Computed values

RbAl(SeO₄)₂ (space group C2/m, #12) | DD-r2SCANH with spin-orbit coupling | DD-r²SCANH direct–fundamental gap difference Eg,dir − Eg 0.28 eV
elpasolite cesium lithium yttrium bromide | DD-r2SCANH with spin-orbit coupling | DD-r²SCANH direct–fundamental gap difference Eg,dir − Eg 0.00 eV
Li₃Cu₃V₂O₈ (space group C2/c, #15) | DD-r2SCANH with spin-orbit coupling | DD-r²SCANH direct–fundamental gap difference Eg,dir − Eg 0.06 eV
Tl2TeCl6 (space group P21/c) | DD-r2SCANH with spin-orbit coupling | DD-r²SCANH direct–fundamental gap difference Eg,dir − Eg 0.14 eV
calcium indium sulfide (space group R-3m, #166) | DD-r2SCANH with spin-orbit coupling | DD-r²SCANH direct–fundamental gap difference Eg,dir − Eg 0.00 eV
BaLu₂ZnO₅ (space group Pnma, #62) | DD-r2SCANH with spin-orbit coupling | DD-r²SCANH direct–fundamental gap difference Eg,dir − Eg 0.00 eV
Rb₂Pb₂O₃ (space group R32, #155) | DD-r2SCANH with spin-orbit coupling | DD-r²SCANH direct–fundamental gap difference Eg,dir − Eg 0.02 eV
SrHf(BO₃)₂ (space group P2₁/m, #11) | DD-r2SCANH with spin-orbit coupling | DD-r²SCANH direct–fundamental gap difference Eg,dir − Eg 0.03 eV
La₂CeO₅ (space group C2/c, #15) | DD-r2SCANH with spin-orbit coupling | DD-r²SCANH direct–fundamental gap difference Eg,dir − Eg 0.03 eV
potassium metatitanate (space group Cmcm, #63) | DD-r2SCANH | DD-r²SCANH direct–fundamental gap difference Eg,dir − Eg 0.00 eV
SrCdPF (space group P4/nmm) | DD-r2SCANH with spin-orbit coupling | DD-r²SCANH direct–fundamental gap difference Eg,dir − Eg 0.00 eV
Y(OH)F₂·H₂O (space group P2₁/c, #14) | DD-r2SCANH with spin-orbit coupling | DD-r²SCANH direct–fundamental gap difference Eg,dir − Eg 0.00 eV
distrontium silicate (space group P-3m1, #164) | DD-r2SCANH with spin-orbit coupling | DD-r²SCANH direct–fundamental gap difference Eg,dir − Eg 0.00 eV
NaCuS (space group Pnma, #62) | DD-r2SCANH with spin-orbit coupling | DD-r²SCANH direct–fundamental gap difference Eg,dir − Eg 0.08 eV
Ba₃Cu₂S₂F₄ (space group Cmmm, #65) | DD-r2SCANH with spin-orbit coupling | DD-r²SCANH direct–fundamental gap difference Eg,dir − Eg 0.00 eV
BiB3O6 (space group R3) | DD-r2SCANH with spin-orbit coupling | DD-r²SCANH direct–fundamental gap difference Eg,dir − Eg 0.25 eV
Na₂ZnSiS₄ (space group Pc, #7) | DD-r2SCANH with spin-orbit coupling | DD-r²SCANH direct–fundamental gap difference Eg,dir − Eg 0.14 eV
Sr₂TeS (space group R-3m, #166) | DD-r2SCANH with spin-orbit coupling | DD-r²SCANH direct–fundamental gap difference Eg,dir − Eg 0.85 eV
bismuth orthoborate (space group Pna2₁, #33) | DD-r2SCANH with spin-orbit coupling | DD-r²SCANH direct–fundamental gap difference Eg,dir − Eg 0.03 eV
SrSO4·H2O (space group C2/c) | DD-r2SCANH with spin-orbit coupling | DD-r²SCANH direct–fundamental gap difference Eg,dir − Eg 0.00 eV
Ca₃Y₂Te₆ (space group R-3m, #166) | DD-r2SCANH with spin-orbit coupling | DD-r²SCANH direct–fundamental gap difference Eg,dir − Eg 0.70 eV
Ca₄Bi₂O (space group I4/mmm, #139) | DD-r2SCANH with spin-orbit coupling | DD-r²SCANH direct–fundamental gap difference Eg,dir − Eg 0.33 eV
Bi₂Si₂O₇ (space group P-1, #2) | DD-r2SCANH with spin-orbit coupling | DD-r²SCANH direct–fundamental gap difference Eg,dir − Eg 0.17 eV
BaHfN2 (space group P4/nmm) | DD-r2SCANH with spin-orbit coupling | DD-r²SCANH direct–fundamental gap difference Eg,dir − Eg 0.00 eV